{"formula": "carbon", "sg": "Fd-3m", "case": "Zn_i, neutral", "xc": "PBEsol (partly with r2SCAN force constants) + T-matrix and Boltzmann transport", "remark": "the same calculation in r2SCAN missed its lab check; from a small supercell, whose images affect the defect strongly", "critical defect concentration for a 10% drop in κL at 300 K [cm⁻³]": 9.4e+17, "critical defect concentration for a 50% drop in κL at 300 K [cm⁻³]": 1.4e+19}
{"formula": "GaF3 bulk phase", "sg": "R-3c", "case": "etch reaction GaF3(s) + Hhfac(g) → GaF2(hfac)(g) + HF(g)", "xc": "HSE06-D3(BJ)//r2SCAN+rVV10", "remark": "only r2SCAN+rVV10 has a lab check's verdict", "energy of the overall reaction per atom removed [eV]": 1.71}
{"formula": "loss of one F atom from adsorbed AlHF to the Ir(111) surface, leaving AlH* and F*", "xc": "harmonic transition-state theory on RPBE//rev-vdW-DF2", "remark": "a bond is so stretched that an adsorbate may be little more than its pieces", "log10(k1/s⁻¹), forward step, T = 200 °C": -15.1, "log10(k1/s⁻¹), forward step, T = 300 °C": -10.3, "log10(k1/s⁻¹), forward step, T = 400 °C": -6.9}
{"formula": "intermediate in the aqueous oxidation of the Si-Si bond of SiH2-SiH2 in the ring SiH2(SiH2)3 (a cluster model of amorphous silicon) by peracetic acid", "case": "3 further explicit waters, etchant at 1 mol/L, multistep oxidation; at this point: with the bond whole", "xc": "B3LYP-D4/C-PCM", "Si–Si(leaving group) distance [Å]": 2.392}
{"formula": "the gas-phase addition MoOF4 + NH3 → Mo(NH2)(OH)F4", "xc": "transition-state theory with Eckart tunneling on PW6B95-D3(BJ)//ωB97X-D3(BJ) (ωB97X-V for some structures)", "remark": "not checked against measurements; may be far slower at low pressure", "log10 rate constant (cm3 molecule-1 s-1, 100 °C, high-P limit)": -33.5, "log10 rate constant (cm3 molecule-1 s-1, 200 °C, high-P limit)": -29.3, "log10 rate constant (cm3 molecule-1 s-1, 300 °C, high-P limit)": -26.4, "log10 rate constant (cm3 molecule-1 s-1, 400 °C, high-P limit)": -24.4}
{"formula": "conversion of adsorbed CH2C(CH)O and adsorbed oxygen into adsorbed CH2C(C)O and adsorbed OH on Ru(10-11)", "xc": "harmonic transition-state theory on optB88-vdW//rev-vdW-DF2", "remark": "the same calculation in rev-vdW-DF2 missed its lab check on barriers", "log10(kf/s⁻¹) at 200 °C, per site at unit coverages": -0.4, "log10(kf/s⁻¹) at 300 °C, per site at unit coverages": 2.0, "log10(kf/s⁻¹) at 400 °C, per site at unit coverages": 3.6, "log10 of the backward rate constant in site⁻¹ s⁻¹ at 300 °C and unit coverages": 3.4}
{"formula": "the reaction Mo(OH)Cl2* → MoCl2* + OH* on Mo/N-terminated β-Mo2N(001)", "xc": "harmonic transition-state theory on rev-vdW-DF2", "remark": "this method missed its lab check on barriers", "log10(k1/s⁻¹), forward step, T = 200 °C": 6.7, "log10(k1/s⁻¹), forward step, T = 300 °C": 7.8, "log10(k1/s⁻¹), forward step, T = 400 °C": 8.6, "log10 of the backward rate constant in site⁻¹ s⁻¹ at 300 °C and unit coverages": 9.6}
{"formula": "gas-phase electron-impact dissociative ionization PtI + e⁻ → Pt⁺ + I + 2e⁻", "xc": "PBE0-D3(BJ)//ωB97X-D3(BJ)", "remark": "not checked against measurements; includes a large, rough spin-orbit shift", "thermodynamic threshold (T = 0 K) [eV]": 11.57}
{"formula": "ruthenium monoaluminide", "sg": "Pm-3m", "case": "in tension along [221], other stresses relaxed", "xc": "RPBE", "remark": "the same calculation in r2SCAN missed its lab check; in r2SCAN an instability sets in before the peak", "ideal strength in tension (first peak of the true stress vs. strain curve) [GPa]": 22.8}
{"formula": "reaction Ni(dmap)* → Ni(CH3N(CH3)CH2C(CH3)O)* + H* on Ni-terminated δ-Ni2Si(100) (axes b < a < c)", "case": "dmap: 1-dimethylamino-2-propoxide", "xc": "r2SCAN+rVV10//rev-vdW-DF2", "remark": "the same calculation in rev-vdW-DF2 missed its lab check", "activation energy from the adsorbed reactant [eV]": 0.79}
{"formula": "the reaction AlCpCl2* → AlCpCl* + Cl* on Al-terminated γ-TiAl(110)", "xc": "optB88-vdW//rev-vdW-DF2", "remark": "this method puts whole depositions too far uphill", "energy of reaction with all species adsorbed separately [eV]": 0.17}
{"formula": "(Be, Sb) co-doped anatase TiO2 (1 Be_Ti + 2 Sb_Ti in 8 f.u.)", "case": "lowest arrangement found, stress-free", "xc": "r2SCAN+rVV10", "remark": "this method missed its lab check; the rutile cell is partly reconstructed; these methods wrongly put other TiO2 phases below rutile", "ΔE vs. rutile [meV per formula unit]": 122.1}
{"formula": "gas-phase dissociation GeMe(NH2)3⁺ → Ge(NH2)3 + CH3⁺", "xc": "ωB97M-V//ωB97X-D3(BJ)", "remark": "not checked against measurements", "fragmentation energy at 0 K [eV]": 4.70}
{"formula": "water attack on SiF3-H with Si–H bond rupture in aqueous media", "case": "3 further explicit waters, in pure water, associative path", "xc": "ωB97M-V/SMD//B3LYP-D4", "remark": "this method missed its lab check; no saddle was found, so a constrained structure stands in for it; in ωB97M-V/SMD it lies below a neighboring minimum, so is no barrier from that side", "free energy of the Si–O bond-forming transition state TS1 relative to the isolated reactants at 25 °C [kJ mol⁻¹]": 23.3}
{"formula": "GaCl3 adsorbed on amorphous InGaZnO4 with 6.9 OH per nm²", "case": "coverage 0.86 per nm², reacted: split into GaCl2 (on O) and Cl (on Zn), 1 Ga-Cl bond opened", "xc": "HSE06-D3//r2SCAN+rVV10", "remark": "not checked against measurements; one small patch, and a learned potential made the glass; counts from the monomer, though the vapour can be largely dimers; the surface is metastable, as it has a lower form; other products may be lower", "E_ads for reactive adsorption from the gas phase (negative if exothermic) [eV]": -2.64}
{"formula": "Si dangling bond (backed by two Si and one O) near the interface of SiO2 on Si(001) under 1.5% biaxial compression", "case": "0.8 Å into the Si from interface 2", "xc": "HSE06", "remark": "one site in one model; this method failed its lab check", "vertical charge transition level above the Si VBM (charge +1 → 0) [eV]": 0.75, "structural relaxation energy after vertical charging, q = +1 to q = 0 [eV]": 0.28, "vertical charge transition level above the Si VBM (charge 0 → +1) [eV]": 0.00, "structural relaxation energy after vertical charging, q = 0 to q = +1 [eV]": 0.47, "total mass-weighted displacement, +1/0 [amu^½ Å]": 3.2}
{"formula": "P42/mnm SnO2 with [W_Sn] = 1.1×10²¹ cm⁻³ (4.17% of Sn sites)", "case": "periodic array of neutral dopants, at the undoped r2SCAN lattice, no spin-orbit coupling", "xc": "LAK on r2SCAN geometries", "remark": "not checked against measurements; dopant states pin the Fermi level, so the carrier count is an estimate", "band velocity relative to the undoped band's (corrected for the array's band folding, conduction band, at the level that 0.5 electrons per dopant would reach)": 0.97, "spectral weight kept by the unfolded band (conduction band, at the level that 0.5 electrons per dopant would reach) [%]": 97, "share of the band on W (conduction band, at the level that 0.5 electrons per dopant would reach) [%]": 0.7, "share of the band on the replaced atom before doping (conduction band, at the level that 0.5 electrons per dopant would reach) [%]": 2.4}
{"formula": "pristine Ru(0001) against hydroxylated m-ZrO2(-111) carrying 4.5 μ-OH per nm²", "case": "initial uptake of bis(ethylcyclopentadienyl)ruthenium after the inhibitor 3-hexyne (100 Pa; a full layer wherever it stays), precursor at 10 Pa", "xc": "transition-state theory on rev-vdW-DF2//r2SCAN+rVV10 (no better than guessing on published processes)", "remark": "this method missed its lab check on sticking probabilities; first steps on ideal surfaces, not a film's selectivity; this approach missed its lab check on selectivity; uptake on Ru(0001) is rough; uptake on ZrO2 is rough", "log10[uptake rate on Ru(0001) / uptake rate on ZrO2] at 150 °C": -2.9, "log10[uptake rate on Ru(0001) / uptake rate on ZrO2] at 250 °C": -2.3, "log10[uptake rate on Ru(0001) / uptake rate on ZrO2] at 350 °C": -1.9}
{"formula": "Co(0001) with a single adatom", "case": "reaction Co* + Htfac(g) → Co(tfac)(g) + 0.5 H2(g) (tfac = trifluoroacetylacetonate) at the added Co atom (originally bonded to 3 Co), 1.31 nm² cell", "xc": "RPBE//r2SCAN+rVV10", "remark": "not checked against measurements", "energy of the overall reaction per atom removed [eV]": 1.73}
{"formula": "wurtzite AlN(0001) capacitor with short-circuited Pt(111) electrodes", "case": "10 cation planes thick, fcc Pt strained to fit the film, abrupt single-domain model, planes counted from the interface that the polarization points away from", "xc": "r2SCAN+rVV10", "remark": "not checked against measurements; an electrode reconstructed", "DOS(EF) of cation plane 1 [per eV per cation]": 0.0067, "DOS(EF) of cation plane 2 [per eV per cation]": 0.0012, "DOS(EF) of cation plane 3 [per eV per cation]": 0.00013, "DOS(EF) of cation plane 4 [per eV per cation]": 1.4e-05, "DOS(EF) of cation plane 5 [per eV per cation]": 4.9e-06, "DOS(EF) of cation plane 6 [per eV per cation]": 1.7e-05}
{"formula": "single gas-phase pair of neutral Se and Br atoms", "case": "lowest electronic state found, relative to the separate atoms", "xc": "scalar-relativistic CCSD(T)", "remark": "not checked against measurements", "interaction potential at an internuclear distance of 0.6 Å [eV]": 1077.8, "interaction potential at an internuclear distance of 0.7 Å [eV]": 597.3, "interaction potential at an internuclear distance of 0.8 Å [eV]": 353.0, "interaction potential at an internuclear distance of 0.9 Å [eV]": 221.2, "interaction potential at an internuclear distance of 1 Å [eV]": 144.0, "interaction potential at an internuclear distance of 1.1 Å [eV]": 95.05}
{"formula": "NH3 on the Si(100)-(2×1):H surface, one H on every dimer atom", "case": "coverage 0.85 per nm², intact", "xc": "RPBE-D3//r2SCAN+rVV10", "remark": "not checked against measurements", "adsorption energy (negative if bound) [eV]": -0.22}
{"formula": "gas-phase dissociative ionization e⁻ + AlMe2(PH3) → AlMe(PH3)⁺ + CH3 + 2 e⁻", "xc": "ωB97M-V//ωB97X-D3(BJ)", "remark": "not checked against measurements", "thermodynamic threshold (T = 0 K) [eV]": 8.75}
{"formula": "interlayer of chlorine (3.3 atoms/nm²) sandwiched between Si-terminated (111) surfaces of fluorite-structure CoSi2", "case": "listed from the bottom up, close-packed rows parallel, the two leads aligned", "xc": "r²SCAN", "remark": "an idealized interface; a lower structure may exist", "chlorine net Bader charge per unit area [e/nm²]": -1.9}